## FeTi2O5 in Cmcm, neutral Fe vacancy, 48-atom cell
r2SCAN results
mean outward displacement of first-shell atoms from the defect site: 0.100 Å
largest atomic shift in the host crystal: 0.162 Å

## Rb2PdI2Br4 in I4/mmm, #139, neutral Vac(Br), 36 atoms/cell
r2SCAN results
mean outward displacement of first-shell atoms from the defect site: 0.088 Å
largest atomic shift in the host crystal: 0.781 Å

## Nb3W3Mo in Cm, #8, neutral Vac(W) (site 1 of 3), 28 atoms/cell
r2SCAN results
mean outward displacement of first-shell atoms from the defect site: -0.028 Å
largest atomic shift in the host crystal: 0.090 Å

## Na2CdGeO4 in I-4, #82, neutral Ge(Na) (site 1 of 2), 40 atoms/cell
r2SCAN results
mean outward displacement of first-shell atoms from the defect site: -0.076 Å
largest atomic shift in the host crystal: 0.091 Å

## SrNiH6 in R-3m, #166, neutral Vac(H), 32 atoms/cell
r2SCAN results
mean outward displacement of first-shell atoms from the defect site: -0.068 Å
largest atomic shift in the host crystal: 0.978 Å

## Ti5Si3O in P63/mcm, #193, neutral Vac(O), 36 atoms/cell
r2SCAN results
mean outward displacement of first-shell atoms from the defect site: 0.029 Å
largest atomic shift in the host crystal: 0.079 Å

## Sc8C3N in R-3m, #166, neutral Vac(Sc) (next to 2 C and 1 N), 24 atoms/cell
r2SCAN results
mean outward displacement of first-shell atoms from the defect site: 0.160 Å
largest atomic shift in the host crystal: 0.194 Å

## Pd5BiAs in P4/mmm, #123, neutral As(Bi), 28 atoms/cell
r2SCAN results
mean outward displacement of first-shell atoms from the defect site: -0.082 Å
largest atomic shift in the host crystal: 0.233 Å

## BiTeS2O in P4/nmm, neutral Bi vacancy, 40-atom cell
r2SCAN results
mean outward displacement of first-shell atoms from the defect site: 0.228 Å
largest atomic shift in the host crystal: 0.229 Å

## ordered In1.5Ga0.5S1.5Se1.5 in R3, #146, neutral Vac(Ga), 40 atoms/cell
r2SCAN results
mean outward displacement of first-shell atoms from the defect site: 0.001 Å
largest atomic shift in the host crystal: 0.198 Å

## Li2CrCl4 in C2/c, #15, neutral Vac(Li) (6-fold site), 28 atoms/cell
r2SCAN results
remark: not the ground state
mean outward displacement of first-shell atoms from the defect site: 0.058 Å
largest atomic shift in the host crystal: 0.419 Å

## Mn3CuSn2S8 in R3m, neutral Mn-on-Sn antisite (6-fold site), 28-atom cell
PBEsol results
mean outward displacement of first-shell atoms from the defect site: -0.290 Å
largest atomic shift in the host crystal: 0.848 Å

## Cs2SnBr4I2 in I4/mmm, neutral Br vacancy, 36-atom cell
r2SCAN results
mean outward displacement of first-shell atoms from the defect site: 0.193 Å
largest atomic shift in the host crystal: 0.193 Å

## Cr5B2Ge in I4/mcm, #140, neutral Vac(B), 32 atoms/cell
r2SCAN results
mean outward displacement of first-shell atoms from the defect site: -0.040 Å
largest atomic shift in the host crystal: 0.105 Å

## Ti2Pd2InGa in P-6m2, neutral Ga vacancy, 36-atom cell
r2SCAN results
mean outward displacement of first-shell atoms from the defect site: -0.207 Å
largest atomic shift in the host crystal: 1.353 Å

## Ba2MgAl7 in P-4m2, #115, neutral Vac(Al) (site 3 of 5), 30 atoms/cell
r2SCAN results
mean outward displacement of first-shell atoms from the defect site: 0.042 Å
largest atomic shift in the host crystal: 0.131 Å